First-principles data

Crystal, System, Method, Remark, Minimum bond distance r_min(Al–O) [Å], d_max(Al–O) [Å], Al–S bond length to the adsorbate [Å]
clean α-Al2O3(0001), "surface Al atom (bonded to 3 O, and to S of the adsorbate; 0.3 Å above the adsorbate-free surface's top heavy atom) beside intact adsorbed H2S, areal coverage of 0.73 per square nanometer", r2SCAN+rVV10, "at best metastable, as a reacted form is lower", 1.71, 1.72, 2.43